{"formula": "5-layer WSe₂ slab with the stacking sequence AbA-BaB-AbA-BaB-AbA", "case": "stacking notation starts at the bottom, capitals mark anions", "xc": "optB86b-vdW", "remark": "not checked against measurements", "computed band gap Eg [eV]": 1.05}
{"formula": "Li–Cl pair (neutral atoms, isolated)", "case": "lowest electronic state found, interaction energy divided by the bare nuclear Coulomb repulsion", "xc": "scalar-relativistic r²SCAN", "remark": "not checked against measurements", "interatomic screening function at 0.6 Å separation": 0.0795, "interatomic screening function at 0.7 Å separation": 0.0587, "interatomic screening function at 0.8 Å separation": 0.0456, "interatomic screening function at 0.9 Å separation": 0.0359, "interatomic screening function at 1 Å separation": 0.0268, "interatomic screening function at 1.1 Å separation": 0.0181}
{"formula": "pyridine adsorbed on Si(100)-(2×1), with one NH2 and one H on each dimer, and every NH2 on the same side of the row", "case": "molecular adsorption, coverage 0.85 nm⁻²", "xc": "r²SCAN+rVV10", "total Bader charge summed over the adsorbate atoms, net of nuclear charge [e]": 0.01, "VL shift upon adsorption [eV]": -0.41}
{"formula": "interface-adjacent O vacancy in the SiO₂/4H-SiC(112̄0) heterostructure", "case": "2-coordinated site (all Si) in amorphous SiO₂, 2.2 Å away from interface 2", "xc": "HISS", "remark": "one site in one model; not converged with the cell's size; the same calculation in HSE06 missed its lab check", "effective electron correlation energy, U_eff, of the defect in charge state +1 [eV]": -2.10}
{"formula": "the gas-phase dissociative electron attachment e⁻ + MoO2(OH) → MoO2 + OH⁻", "xc": "CCSD(T)//ωB97X-D3(BJ)", "remark": "not checked against measurements; some of this molecule's thresholds have a large triples correction", "Eth (thermochemical, 0 K) [eV]": 3.16}
{"formula": "an isolated pair of neutral Cr and Tc atoms", "case": "lowest electronic state found, relative to the separate atoms", "xc": "scalar-relativistic ωB97M-V", "remark": "not checked against measurements", "E_int at R = 1.2 Å [eV]": 30.84, "E_int at R = 1.3 Å [eV]": 16.32, "E_int at R = 1.4 Å [eV]": 7.947, "E_int at R = 1.5 Å [eV]": 3.464, "E_int at R = 1.6 Å [eV]": 1.175, "E_int at R = 1.8 Å [eV]": -0.482}
{"formula": "amorphous Ga-Zn oxide (Ga:Zn = 5:1)", "case": "O atom (bonded to 3 Ga at 1.83 to 1.97 Å), defect-free, quenched sample 1", "xc": "LAK on r²SCAN geometries", "remark": "such values missed their lab check; a learned potential made the glass", "¹⁷O quadrupolar coupling constant C_Q [MHz]": 3.13}
{"formula": "perovskite modification of KNbO₃", "case": "biaxially strained (001) film, ε = -1%, Cm structure, pseudocubic axes apc ≤ bpc", "xc": "PBEsol on r²SCAN+rVV10 geometries", "remark": "not checked against measurements; functionals give different space groups", "mean Z*aa(O) [e]": -3.27, "bb component of the Born effective charge tensor averaged over O sites [e]": -3.27, "site-averaged BEC of O along c [e]": -2.74}
{"formula": "4H-SiC", "sg": "P63mc", "case": "vacancy of Si next to interstitial F, 4H polytype, charge -1, spin 1, on the hexagonal site of Si, about Cs symmetry, nucleus: Si with 4 C at 1.82 to 1.90 Å, 1.82 Å from the atom with the most spin", "xc": "r²SCAN on HSE06 geometries", "remark": "the isotropic part lacks core polarization", "isotropic hyperfine constant a(²⁹Si) [MHz]": 11.5, "anisotropic HF interaction constant b for ²⁹Si (defined by A∥ = a + 2b) [MHz]": 0.28}
{"formula": "amorphous oxide of In and Zn in the atomic ratio 1:5", "case": "O atom (bonded to 1 In and 3 Zn; 3.54 Å from the defect) at an O vacancy (charge +2; the missing O was bonded to 4 Zn; nearest metals Zn at 2.1 Å, Zn at 2.5 Å, Zn at 2.6 Å, Zn at 2.7 Å and Zn at 3.7 Å)", "xc": "DFT (r2SCAN)", "remark": "such values missed their lab check; a learned potential made the glass; includes a lasting rearrangement of the glass", "¹⁷O quadrupolar coupling constant C_Q [MHz]": 3.45, "asymmetry ηQ of the quadrupole coupling tensor": 0.21}
{"formula": "Cu", "sg": "#225", "case": "under uniaxial strain perpendicular to (100), in-plane lattice parameters fixed", "xc": "DFT (r2SCAN)", "remark": "past the first instability in r2SCAN", "ΔV/V0 at 30% tensile strain [%]": 30.0, "ΔV/V0 at 33% tensile strain [%]": 33.0, "ΔV/V0 at 36% tensile strain [%]": 36.0, "ΔV/V0 at 39% tensile strain [%]": 39.0, "ΔV/V0 at 42% tensile strain [%]": 42.0}
{"formula": "O-precovered Mo(110) (θ = 0.5 ML, threefold hollows, 2×1 structure)", "case": "reaction Hf(NMe2)4 → C8H23HfN4* + H* (by C-H scission, on the surface's metal atoms; Hf(NMe2)4 = tetrakis(dimethylamido)hafnium), 1.12 nm² of surface per supercell", "xc": "rev-vdW-DF2//r²SCAN+rVV10", "remark": "r2SCAN+rVV10 missed its lab check on barriers; a lower path may exist; crowded by its periodic images; other bonds change too", "apparent activation energy relative to the separated reactants [eV]": -2.02}
{"formula": "B–Sb pair (neutral atoms, isolated)", "case": "lowest state found, referenced to the free atoms", "xc": "scalar-relativistic Hartree-Fock", "remark": "not checked against measurements", "E_int at R = 0.125 Å [eV]": 11580.5, "E_int at R = 0.15 Å [eV]": 8446.2, "E_int at R = 0.2 Å [eV]": 4972.2, "E_int at R = 0.25 Å [eV]": 3123.7, "E_int at R = 0.3 Å [eV]": 2055.4, "E_int at R = 0.35 Å [eV]": 1417.7}
{"formula": "gas-phase reaction NbO(OtBu)3 → NbO(OH)(OtBu)2 + Me2C=CH2", "xc": "r²SCAN-D4//PBE0-D3(BJ)", "remark": "not checked against measurements", "one-step activation enthalpy at 298 K [kJ/mol]": 197.8}
{"formula": "cyclo[CH(O)CHCHCHCHCH]_ads → cyclo[CCH(O)CHCHCHCH]_ads + H_ads at the ruthenium (101̄1) surface", "xc": "harmonic transition-state theory on r²SCAN+rVV10//rev-vdW-DF2", "remark": "the same calculation in rev-vdW-DF2 missed its lab check on barriers", "base-10 logarithm of the forward reaction rate constant in s⁻¹ at 200 °C": 6.8, "base-10 logarithm of the forward reaction rate constant in s⁻¹ at 300 °C": 7.9, "base-10 logarithm of the forward reaction rate constant in s⁻¹ at 400 °C": 8.7, "log10 of the reverse rate constant in s⁻¹ at 300 °C, per site at unit coverages": 7.4}
{"formula": "amorphous InGaZnO₄ with a low mass density of 5.24 g cm⁻³", "case": "O atom (bonded to 2 In, 1 Ga and 1 Zn; 3.70 Å from the defect) at an O vacancy (charge 0; the missing O was bonded to 2 In and 1 Ga; nearest metals In at 2.4 Å, In at 2.5 Å, Ga at 3.1 Å, Ga at 3.4 Å and In at 3.5 Å)", "xc": "HSE06 on r²SCAN geometries", "remark": "such values missed their lab check; a learned potential made the glass", "¹⁷O quadrupolar coupling constant C_Q [MHz]": -4.57}